Simulation summary

| crystal | space group | system | functional | remark | result |
|---|---|---|---|---|---|
| scheelite-type YVO4 | #88 | +2.4% biaxial strain in the (100) plane, other dimensions held | r2SCAN | doubtful: two programs disagree under PBEsol | energy relative to the unstrained cell 12.96 meV/atom |
| CsKRhF6 (cesium potassium rhodium fluoride) | #156 | - | r2SCAN | doubtful | lattice constant c 4.870 Å |